[SevenNet-0 (machine-learned potential)] Fe1 H6 Mg1 Sr1 (F-43m), constrained to the BaMgFeH6 lattice: frequency of the lowest Γ-point optical mode (negative values denote imaginary frequencies) = -510.0 cm^-1